Calculated properties

compound	method	remark	thermochemical threshold energy at 0 K [eV]
gas-phase dissociative electron attachment e⁻ + Ni(CO)3(PMe3) → Ni(CO)2(PMe3)⁻ + CO	r2SCAN-D4//ωB97X-D3(BJ)	not checked against measurements; the double hybrid and the other functionals disagree	0.90